Computed values

GGA-PBEsol gives a two-dimensional crystal of C1 I1 Y1 a work function of 4.44 eV.